Calculated properties

CaAu2In2, slab cut parallel to the (100) plane, about 9 Å thick (on the ordered crystal's own axes), with Sn for the outermost In / HSE12 / density of states within about 0.2 eV of the Fermi energy 0.442 states/eV per atom
(100)-oriented ordered Hf0.4Zr0.6C surface (C2/m, monoclinic), 9.5 Å film / HSE06 / calculated band-gap energy 0.0 eV
CoPtNi3Al3 (Amm2, orthorhombic) / r2SCAN / density of states within about 0.4 eV of the Fermi energy 0.648 states/eV per atom
AuRhO2 (P63/mmc), (10-10) surface, 5.3 Å film / HISS+SOC (remark: doubtful: it includes the strain energy of another functional's geometry) / γ_surf 1.2 J/m²
FeSi2 (Cmce), Cl substituting for Fe (site 2 of 2), 1 in 16 / r²SCAN+rVV10 / net spin magnetization integrated over the cell 1 Bohr magnetons / largest single-site spin moment (m_max) 0.404 Bohr magnetons
HfRu2In (P4/mmm), neutral In-on-Hf antisite, 32-atom cell, from the pure elements / HSE06 (remark: doubtful: it includes the strain energy of another functional's geometry) / E_f 1.8 eV
Ba3Ti2MnO9 (P-3m1, trigonal), neutral Mn-on-Ti antisite defect, 45-atom cell / r²SCAN0 / net spin magnetization integrated over the cell 12 Bohr magnetons / largest single-site spin moment (m_max) 2.788 Bohr magnetons
delafossite YCuO2 (R-3m), (10-10) surface, 5.1 Å film / PBEsol / WF 4.0 eV
(100)-oriented Ca4Sb2N surface (I4/mmm, tetragonal), 11.8 Å film / PET-OMAD-S (machine-learned potential) / γ_surf 0.7 J/m²
(110)-oriented baddeleyite-type TaNO surface, 10.5 Å film / HSE06 / γ_surf 1.8 J/m²
(111)-oriented Rb2ReCl6 surface (Fm-3m, cubic), 23.0 Å film / r²SCAN+D3(BJ) (remark: not the ground state) / net magnetization 0.3 μB per atom
SrMg2PtSi (I4mm, tetragonal), Ag-for-Pt substitution, 1 in 5 / HSE06 / ΔE_sub 1.7 eV